Crystal	Symmetry	System	Theory	Remark	Result
monoclinic (P21/c) Hf0.5Zr0.5O2 with Al on 6.25% of the cation sites and compensating vacancies on 1.56% of the O sites	-	clamped to the polar phase's (001) plane at +3% biaxial strain, in its own lowest orientation, one quasi-random Hf15Zr15Al2O63 cell	HSE06 on r²SCAN+rVV10 geometries	not checked against measurements	calculated bandgap (counting any defect levels) 5.40 eV
a-InGaZnO₄ obtained at a quenching rate of 3 K ps⁻¹	-	O atom (bonded to 1 In, 1 Ga and 2 Zn at 1.88 to 2.23 Å), melt-quench model no. 1, without defects	HSE06 on r²SCAN geometries	such values missed their lab check; a learned potential made the glass	¹⁷O quadrupole coupling constant (C_Q) -2.37 MHz
Y-doped antipolar orthorhombic Pbca ZrO₂ with 6.25% Y on the cation sites and 1.56% charge-compensating O vacancies on the O sites	-	coherent with the (111) plane of the polar phase at -3% biaxial strain, in its own most stable orientation, one SQS supercell (Zr₃₀Y₂O₆₃)	HSE06 on r²SCAN+rVV10 geometries	not checked against measurements	highest occupied level relative to that of the polar Pca2_1 film, aligned at the anions -0.09 eV; CBM position referenced to the CBM of the polar Pca21 film, using anion alignment -0.16 eV
surface reaction CHCHCHC(ads) + O(ads) → CCHCHC(ads) + OH(ads) on Rh(211)	-	-	r²SCAN+rVV10//rev-vdW-DF2	the same calculation in rev-vdW-DF2 missed its lab check; the slab's lower magnetic state isn't used	ETS − EIS, with the reactants adsorbed separately as the initial state 1.15 eV
α-Al₂O₃	-	zirconium incorporated on the aluminum sublattice (ZrAl), charge state +1	GGA-PBEsol	-	on-site IFC of Zr (softest axis) 23.0 eV/Å²; intermediate principal on-site spring constant k_mid of zirconium 33.9 eV/Å²; on-site force constant of Zr along the stiffest direction 33.9 eV/Å²
WSe₂ (4 layers, stacking order AbA CaC BcB CbC)	-	atomic planes listed from the bottom, A/B/C for anions and a/b/c for cations	HSE06 on r²SCAN+rVV10 geometries	not checked against measurements	site-averaged electrostatic potential difference φ_2 − φ_1 (layers indexed bottom to top) 52.4 mV; site-averaged electrostatic potential difference φ_3 − φ_2 (layers indexed bottom to top) 45.5 mV; site-averaged electrostatic potential difference φ_4 − φ_3 (layers indexed bottom to top) -7.1 mV
SiI₂ adsorbed on the Si-terminated NbSi₂(101̄2) surface	-	-	optB88-vdW//rev-vdW-DF2	the same calculation in rev-vdW-DF2 missed its lab check; the surface itself rearranges; some starts fell apart, so it may be short-lived	adsorption energy, with more negative values meaning stronger binding -2.29 eV; energy of formation from HI(g), SiH₄(g) and H₂(g) -2.42 eV
aqueous-phase peracetic acid oxidation of the Si-Ge bond in a SiH(GeH₃)F-GeH₃ cluster representing SiGe	-	3 extra explicit H2O, [etchant] = 1 M, multistep oxidation pathway	LC-ωPBE-D3(BJ)/SMD//B3LYP-D4	this method missed its lab check	Gibbs free energy of the reactant complex relative to the separated reactants at 25 °C 24.6 kJ/mol; free energy ΔG of the reaction intermediate referenced to infinitely separated reactants (adduct, 25 °C) 39.4 kJ/mol; Gibbs energy of the second transition state relative to the separated reactants (Ge-O forms, Si-Ge breaks, O-O breaks and 2 H transfers, 25 °C) 94.0 kJ/mol; ΔG of the product complex vs. separated reactants (25 °C) -437.5 kJ/mol
ZnTe	-	interstitial hydrogen diffusion, path: the lowest for long-range travel, charge -1	GGA-PBEsol	a rival form or path lies close; not checked against measurements	pressure derivative of the migration barrier, dE_m/dP -2.5 Å³; strain derivative of the migration barrier for biaxial strain in the (001) plane (tensile positive), minimum over orientations -95 meV/%; biaxial strain sensitivity of the activation energy for migration, (001) plane, tension positive, signed maximum over orientations 58 meV/%; lowest (signed) strain coefficient of the migration energy among orientations, under uniaxial tension along [110] -116 meV/%; largest (most positive) strain coefficient of the migration energy among orientations, under uniaxial tension along [110] 29 meV/%
amorphous HfO₂ with 6.7 OH/nm²	-	(cyclopentadienyl)tris(dimethylamido)hafnium adsorbed on a full inhibitor layer of trimethoxy(propyl)silane (bound by Si(nPr)(OMe)3 + H* → SiC5H13O2* + CH4O; 2.5 per nm²), less one molecule per cell,, slab cell with a surface area of 1.19 nm²	optB88-vdW//r²SCAN+rVV10	not checked against measurements; one patch of a glass that a learned potential made	molecular ΔE_ads (negative for binding) -1.33 eV
Ir	Fm-3m	in biaxial tension in (100), equal strains in the plane, free along its normal	r²SCAN	not checked against measurements; approximate; only a few wavevectors were tested	Cauchy stress at the first lattice instability (soft-phonon type) 30.1 GPa; in-plane equibiaxial strain ΔL/L0 at which the lattice first becomes unstable 6.0 %
polar o-ZrO₂ with 6.25% of the cations replaced by Zn and 3.12% of the O sites left vacant as compensation	-	σ = 0, Zr₃₀Zn₂O₆₂ SQS (one configuration), homogeneous P reversal through Pbcm, O anions traversing the metal planes	LDA	the same calculation in r2SCAN+rVV10 missed its lab check; includes an atom's hop to another site; real films switch at far lower fields	intrinsic switching field from the maximum slope of the energy path, forward 20.0 MV/cm; Ec (intrinsic, max. path slope, backward) 11.6 MV/cm